Crystal	Case	Functional	Remark	Result
gaseous Co(vtms)(CO)(NO)	name: carbonyl(nitrosyl)(vinyltrimethylsilane)cobalt	ωB97M-V//ωB97X-D3(BJ)	not checked against measurements; spin-contaminated	vertical ionization potential 7.21 eV; adiabatic ionization energy (AIE) including structural rearrangement of the cation 6.76 eV; VDE of the anion 1.72 eV
gaseous SbH2(NiPr2)	name: (diisopropylamido)dihydridoantimony	ωB97M-V//ωB97X-D3(BJ)	not checked against measurements	vertical ionization potential 7.72 eV
gaseous Ru(allyl)I(CO)	name: (allyl)(carbonyl)iodoruthenium	CCSD(T)//ωB97X-D3(BJ)	not checked against measurements	vertical ionization potential 8.42 eV; adiabatic IP 8.09 eV; EA_adiab 1.84 eV
gaseous InCl2(iPr-amd)	name: dichloro(N,N'-diisopropylacetamidinato)indium	r2SCAN-D4//ωB97X-D3(BJ)	not checked against measurements	vertical ionization potential 7.99 eV; adiabatic IP 7.64 eV; EA_adiab 1.18 eV; VDE of the anion 2.37 eV
gaseous Pd(OH)(dmap)	name: (1-dimethylamino-2-propoxo)(hydroxo)palladium	B2GP-PLYP-D3(BJ)//ωB97X-D3(BJ)	not checked against measurements	vertical ionization potential 8.06 eV; VEA 0.92 eV; EA_adiab 1.49 eV; VDE of the anion 2.06 eV
gaseous Pt(CO)3(SMe2)	name: tricarbonyl(dimethyl sulfide)platinum	ωB97M-V//ωB97X-D3(BJ)	not checked against measurements	vertical ionization potential 7.99 eV; adiabatic IP 7.33 eV; adiabatic EA (anion relaxes to weakly associated fragments) 0.94 eV; vertical electron detachment energy of the weakly bound anionic fragment complex 1.47 eV
gaseous BH2(NiPr2)	name: (diisopropylamino)borane	B2GP-PLYP-D3(BJ)//ωB97X-D3(BJ)	-	vertical ionization potential 9.11 eV
gaseous NbO(OH)(OiPr)2	name: hydroxodiisopropoxooxoniobium	PBE0-D3(BJ)//ωB97X-D3(BJ)	not checked against measurements	vertical ionization potential 9.57 eV; adiabatic IP 9.15 eV; EA_adiab -0.03 eV; VDE of the anion 1.05 eV
gaseous BMe2(NC4H8)	name: dimethyl(pyrrolidino)borane	r2SCAN-D4//ωB97X-D3(BJ)	this method's mean absolute error is over its lab check's limit	vertical ionization potential 8.37 eV